Computed values

Formula, Symmetry, System, Theory, Remark, Result
CaPdPO6, "P312, #149", -3.6% isotropic strain within the (0001) plane, TM, "doubtful: the average over energy may be far from the value at the Fermi level itself, and can even change the other way", DOS within ~0.2 eV of EF 0.671 states/eV per atom
CaCo5, P6/mmm, -, GGA-PBEsol, -, vt (polycrystal) 2.822 km/s; elastic Debye temperature θD 398.0 K
Ti4SnSe6Te4, P3m1, -, r2SCAN+rVV10, -, formation energy from the elements -0.94 eV/atom
Be8CoIrAl2, "P-4m2, #115", +0.5% [100] uniaxial strain, HSE, "doubtful: the k-points may have missed a band edge, or a crossing of bands", calculated Eg^dir 0.965 eV
Hf2Co3Zn, "P-3m1, #164", -, SevenNet-0 (machine-learned potential), -, stiffness matrix element C44 14.94 GPa; polycrystalline Poisson's ratio ν (Hill average) 0.431; vL (polycrystal) 4.085 km/s; vt (polycrystal) 1.419 km/s; elastic Debye temperature θD 197.8 K
AuAg, "Pm-3m, #221", -, EAM (force field), -, total-energy difference E − E_I41/amd 59.65 meV per atom
InGaP2, "P3m1, #156", +1.5% isotropic strain within the (0001) plane, r²SCAN, -, average volume per atom 23.5 A^3/atom
SnNb2O6, C2/c, -1.2% uniaxial strain along [100], HSE, -, calculated Eg^dir 2.621 eV